Calculations on VSbF$_{2}$ (C2/m) with r2SCAN+U+rVV10 yield a largest sphere-integrated spin magnetisation of 2.24 μB.
Calculations on CaFeBN (P4/nmm) with r2SCAN meta-GGA yield a CIELAB lightness L* of 66, a colour parameter a* of -3, a b* of 5 and a CIE 1976 a,b chroma of 6.
Calculations on calcium rhodium platinum phosphide (Ca$_{2}$RhPtP$_{2}$) (Pmc2$_{1}$) with r2SCAN meta-GGA yield an average Ca Bader charge of 1.43 e, an average Rh Bader charge of -0.60 e, an average Pt Bader charge of -0.89 e and an average P Bader charge of -0.69 e.
With r2SCAN+rVV10 shifted to the HSE06 gap, we obtain for hexagonal K$_{3}$Bi (P6$_{3}$cm) an ordinary index n$_{o}$ at 589 nm (E ⊥ c) of 3.09 and a n$_{c}$(589 nm) of 2.87.
With r2SCAN meta-GGA, we obtain for Sr$_{2}$RhPt$_{3}$Sn$_{4}$ intermetallic (P$\bar{4}$m2) an average Bader volume of Sr of 19.0 Å³, an average Bader volume of Rh of 22.7 Å³, an average Bader volume of Pt of 27.5 Å³ and an average Bader volume of Sn of 21.3 Å³.
With r2SCAN meta-GGA, we obtain for Y$_{6}$PdAs$_{2}$Se$_{3}$ (C2/m) an average Bader volume of Y of 15.9 Å³, an average Bader volume of Pd of 33.5 Å³, an average Bader volume of As of 33.0 Å³ and an average Bader volume of Se of 32.5 Å³.
Calculations on MnPuO$_{4}$(OH)$_{2}$ (Cm) with r2SCAN+U yield an E$_{VBM}$ − E$_{VBM}$(opposite spin) of 0.34 eV and an onset of opposite-spin states above the bottom of the conduction band of 0.76 eV.
Calculations on VWMn$_{4}$ intermetallic (F$\bar{4}$3m) with r2SCAN meta-GGA yield a PDOS(E$_{F}$) of vanadium 3d orbitals per eV per atom of V of 1.43, a PDOS(E$_{F}$) of tungsten 5d orbitals per eV per atom of W of 0.87 and a PDOS(E$_{F}$) of manganese 3d orbitals per eV per atom of Mn of 0.77.
With r2SCAN+U, we obtain for zinc iron vanadium oxide (ZnFe$_{2}$V$_{3}$O$_{11}$) (P$\bar{1}$) an E(VB) − E(VB−1) in the spin channel of the valence-band maximum of 1.17 eV.
With r2SCAN meta-GGA, we obtain for Y$_{3}$Ni$_{2}$Cu$_{4}$ intermetallic (C2/m) an imaginary part of the interband dielectric function at 3 eV of 10 and an imaginary part of the interband dielectric function at 5 eV of 4.5.
Calculations on MnGeS3 (P21/c) with r2SCAN+rVV10 yield an E$_{hull}$ of 62 meV atom⁻¹, a cohesive energy per atom of 3.98 eV per atom and a ρ$_{calc}$ of 3.11 g/cm3.
Calculations on Y3Mg3PtCuZn (P-6) with r2SCAN meta-GGA yield a density of states at the Fermi level of 0.78 per eV per atom.
With r2SCAN meta-GGA, we obtain for Ta$_{2}$Ru$_{3}$Pd$_{3}$ intermetallic (Pmmm) a PDOS(E$_{F}$) of tantalum 5d orbitals per eV per atom of Ta of 0.30, a PDOS(E$_{F}$) of ruthenium 4d orbitals per eV per atom of Ru of 0.89 and a PDOS(E$_{F}$) of palladium 4d orbitals per eV per atom of Pd of 0.36.
With r2SCAN meta-GGA, we obtain for Pu$_{5}$Pb$_{4}$ intermetallic (P6$_{3}$/mcm) a mean atomic volume of 29.1 Å³ per atom.
With r2SCAN meta-GGA, we obtain for Mg3In2Al (Cmmm) a C$_{abs}$/V of a small sphere in water (400–700 nm) of 5.1 μm²/μm³ and a C$_{abs}$/V of a small sphere in water (700–1350 nm) of 3.0 μm²/μm³.
With r2SCAN+U, we obtain for Li3MnO4 (Pmn21) a second-order elastic constant C$_{11}$ of 119 GPa, a second-order elastic constant C$_{12}$ of 54.2 GPa, a second-order elastic constant C$_{13}$ of 46.6 GPa, a second-order elastic constant C$_{22}$ of 120 GPa, a second-order elastic constant C$_{23}$ of 44.5 GPa and a second-order elastic constant C$_{33}$ of 107 GPa.